[DFT (PBEsol)] hexagonal Nb2WAlC2 (P63mc), iron at the aluminum position, substitution level 1/8: density of electronic states g(E) within roughly 0.4 eV on either side of the Fermi level = 0.382 states/eV per atom, degree of spin polarisation around E_F = -11.26 %, net spin magnetic moment per cell = 2.652 μB, largest single-site spin moment (m_max) = 2.675 μB
[DFT (PBEsol)] orthorhombic La4Ir3Ga (Pmm2): density of electronic states g(E) within roughly 0.4 eV on either side of the Fermi level = 0.609 states/eV per atom
[DFT (r2SCAN)] hexagonal BaPt2In (P63/mmc), rubidium at the barium position, substitution level 1/8: density of electronic states g(E) within roughly 0.4 eV on either side of the Fermi level = 0.380 states/eV per atom
[DFT (PBEsol)] tetragonal GaGe2Sb (I-42d), neutral antisite gallium on the antimony sublattice, supercell of 32 atoms: density of electronic states g(E) within roughly 0.4 eV on either side of the Fermi level = 0.179 states/eV per atom
[DFT (r2SCAN)] cubic RuCoGaGe (F-43m), mercury at the gallium position, substitution level 1/8: density of electronic states g(E) within roughly 0.4 eV on either side of the Fermi level = 0.452 states/eV per atom
[DFT (r2SCAN)] orthorhombic Ag14GaGe (Amm2): density of electronic states g(E) within roughly 0.4 eV on either side of the Fermi level = 0.275 states/eV per atom
[DFT (PBEsol)] tetragonal CaLa2Si2 (P4/mbm), germanium at the silicon position, substitution level 1/12: density of electronic states g(E) within roughly 0.4 eV on either side of the Fermi level = 0.610 states/eV per atom
[DFT (PBEsol)] monoclinic Ti5Nb5Si6 (Cm), neutral silicon vacancy defect (site 1 of 4), supercell of 48 atoms: density of electronic states g(E) within roughly 0.4 eV on either side of the Fermi level = 0.789 states/eV per atom
[HSE03] monoclinic Ba4Ga2O (P21/m), aluminum at the gallium position (7-fold site), substitution level 1/8: density of electronic states g(E) within roughly 0.4 eV on either side of the Fermi level = 0.668 states/eV per atom
[DFT (PBEsol)] tetragonal Pt6AuSn (P4/mmm): density of electronic states g(E) within roughly 0.4 eV on either side of the Fermi level = 0.883 states/eV per atom
[DFT (r2SCAN)] hexagonal Y3InN2 (P63/mmc), neutral yttrium interstitial, supercell of 36 atoms: density of electronic states g(E) within roughly 0.4 eV on either side of the Fermi level = 0.292 states/eV per atom
[r²SCAN+D3(BJ)] orthorhombic La2ScRh4Ge3 (C222), antimony at the germanium position (8-fold site), substitution level 1/9: density of electronic states g(E) within roughly 0.4 eV on either side of the Fermi level = 0.550 states/eV per atom